DFT results

Task: estimate the HSE result for F on O's site next to a vacancy of Si in Si2N2O (Cmc21) (charge -1, spin 1, about C1 symmetry, nucleus: O with 2 Si at 1.62 to 1.63 Å, 5.27 Å from the atom with the most spin).
Answer: p-projected spin magnetization within the atom's PAW sphere 0.009 electrons

Q: What does r2SCAN molecular dynamics give for one impact of a neutral 5 eV Ar atom on graphite(0001) (incident at 60° from the normal, on a line that passes 1.42 Å from C at the top and 1.17 Å from C at the top, slab at 0 K, depths below the host's highest atom, negative above it) (remark: the total energy wasn't well conserved; one trajectory, not a mean)?
A: The PE gain (t = 1.3 fs) is -0.03 eV, the PE gain (t = 15.6 fs) is 0.01 eV, the PE gain (t = 28.6 fs) is 0.19 eV, the PE gain (t = 41.6 fs) is 0.51 eV, the PE gain (t = 57.2 fs) is 0.90 eV and the PE gain (t = 65 fs) is 1.02 eV.

Q: What does rev-vdW-DF2 give for an ordered monolayer of the silanetriol C11H27NO3Si (O-H* + R-Si(OH)3 → O-Si(OH)2R* + H2O, R = 11-aminoundecyl) on silanol-terminated (101) alpha-cristobalite SiO2 with 4.9 Q³ Si-OH sites per nm² (remark: not checked against measurements; the silanes aren't cross-linked; a small difference, which magnifies errors)?
A: The reaction energy per additional molecule as coverage goes from 2.45 to 4.90 nm⁻² (negative if favourable) is -1.5 eV.

Task: estimate the RPBE//r2SCAN+rVV10 result for the reaction Al* + F* + Zn(C2H5)2(g) → Al(C2H5)* + ZnF(C2H5)(g) at a top Al atom (originally bonded to 3 F and 3 O) on fluorine-passivated α-Al2O3(0001) with 10.2 fluorine atoms per nm² (after surface restructuring, in a cell of 1.37 nm²) (remark: not checked against measurements; a state may be metastable; the starting site has a lower form; the surface has many rebuilt forms, and lower ones may exist).
Answer: ΔE of ligand uptake 0.70 eV

Q: What does r²SCAN give for an O atom (bonded to 2 In, 1 Ga and 1 Zn; 3.29 Å from the defect) at an O vacancy (charge 0; the missing O was bonded to 2 In, 1 Ga and 1 Zn; nearest metals Ga at 1.7 Å, Zn at 1.7 Å, In at 2.5 Å, In at 3.0 Å and Ga at 3.5 Å) in amorphous multicomponent oxide with In, Ga and Zn cations in a mole ratio of 5:1:3 (remark: not checked against measurements; a learned potential made the glass; with the core hole its sign may differ)?
A: The initial-state O 1s binding energy relative to the average for oxygen in the defect-free film is 0.08 eV and the initial-state O 1s core-level binding energy shift relative to the same atom in the defect-free structure is -0.18 eV.

Q: What does PBE0-D3(BJ)//ωB97X-D3(BJ) give for dissociative ionization of gas-phase CuCl(NH3) by electron impact to give Cu(NH3)⁺ + Cl + 2e⁻ (remark: not checked against measurements)?
A: The reaction threshold energy from thermochemistry at 0 K is 10.74 eV.

Q: What does r2SCAN+rVV10 give for tellurium-doped o-Hf0.5Zr0.5O2 (Pbcn), dopant content 12.5% of cation sites (cell and ions relaxed to zero stress, single Hf14Zr14Te4O64 SQS cell) (remark: not checked against measurements)?
A: The computed electronic band gap (counting any defect levels) is 3.69 eV.

Q: What does ωB97M-V//ωB97X-D3(BJ) give for gaseous ZnMe(Me-amd) (name: (N,N'-dimethylacetamidinato)(methyl)zinc) (remark: not checked against measurements)?
A: The vertical ionization energy is 7.52 eV and the adiabatic ionization energy is 7.32 eV.